amorphous In-Ga-Zn oxide (In:Ga:Zn = 3:2:1), In atom (with a share of the trapped electrons; neighbours O at 2.21, 2.29, 2.35, 2.39 and 2.44 Å; nearest metal In at 3.02 Å; 3.25 Å from the defect) at an O vacancy holding one H (charge -1; as H on metal; the missing O was bonded to 2 In, 1 Ga and 1 Zn; nearest metals Zn at 1.8 Å, Ga at 2.0 Å, In at 2.2 Å, In at 2.6 Å and In at 3.3 Å); HSE06 on r²SCAN geometries (remark: such values missed their lab check, which had only other elements; a learned potential made the glass; it may ionize in a larger cell; metals trap two of the electrons, and in HSE06 such forms are almost never as stable as charge +1; includes a lasting rearrangement of the glass); indium-115 quadrupolar coupling C_Q: -258 MHz; ηQ: 0.77
amorphous In-Zn oxide (In:Zn = 1:3), In atom (bonded to 6 O at 2.05 to 2.43 Å), defect-free, quenched sample 6; r2SCAN meta-GGA (remark: such values missed their lab check, which had only other elements; a learned potential made the glass; the sign means little, as η is near 1); indium-115 quadrupolar coupling C_Q: -205 MHz; ηQ: 0.93